Crystal & Symmetry & System & Functional & Calculated bandgap energy [eV] & lab value \\
\hline
CdSnP2 & P-4m2, tetragonal & - & r2SCAN0 & 1.52 & CdSnP2 (chalcopyrite, I-42d): band gap 1.17 eV (direct, lowest interband transition A) \\
Be3Mg3SeTe5 & P3m1 & - & HSE & 2.85 & - \\
Au5CoCu4Bi2 & Cm, monoclinic & in the Ni5CoCu4Bi2 lattice & LDA & 0.00 & - \\
Ti2Co4CuRh & P4/mmm, tetragonal & under an applied pressure of 7.5 GPa & GGA-PBEsol & 0.00 & - \\
Pt3Al & Cmmm & - & HSE & 0.00 & - \\
NbW2Al & P4/mmm, tetragonal & P4/mmm site ordering, fraction of unlike pairs = 33% & GGA-PBEsol & 0.00 & - \\
Ti2VMoS8 & Pmm2, orthorhombic & - & BEEF-vdW & 0.00 & - \\
In4GaScN6 & Pmm2, orthorhombic & - & HSE & 1.49 & - \\